Computed values

TaNiSi (P-62m), (10-10) facet, film thickness 21.2 Å; DFT-PBEsol; workfunction 4.02 eV
MnPdGa2 (P4/mmm), (110) facet, film thickness 3.9 Å; DFT-PBEsol; workfunction 4.62 eV
Ti5TaCo4 (P4/mmm), (110) facet, film thickness 8.3 Å; DFT (r2SCAN) (remark: doubtful); workfunction 4.15 eV
YScAg4 (Cmmm), (100) facet, film thickness 5.1 Å; r2SCAN+rVV10; workfunction 3.64 eV
Ta5W4Pt (P4/mmm), (110) facet, film thickness 9.1 Å; DFT (r2SCAN); workfunction 4.77 eV
Sr3Ca4Zn (P4/mmm), (110) facet, film thickness 5.5 Å; DFT (LDA) (remark: doubtful); workfunction 1.48 eV
trinickel aluminide (Pmmn), (001) facet, film thickness 12.8 Å; DFT (LDA); workfunction 4.93 eV
FeCo4 (I4/m), (100) facet, film thickness 9.4 Å; hybrid DFT (HSE06); workfunction 4.04 eV
CaRuRhC2 (I-4m2), (100) facet, film thickness 11.1 Å; r2SCAN+SOC; workfunction 4.70 eV
dinickel silicide (P4/nmm), (100) facet, film thickness 5.1 Å; HSE03; workfunction 4.65 eV; vs experiment: Ni2Si (Pnma): work function = 4.94 eV
Zr2Ti2CrN5 (I4mm), (110) facet, film thickness 8.7 Å; AM05 (remark: not the ground state); workfunction 2.45 eV
Ta4WSe10, Sb incorporated on the Ta sublattice (Sb_{Ta}) (site 4 of 4) in a sheet, substitution level 1/8; hybrid DFT (HSE06); workfunction 5.48 eV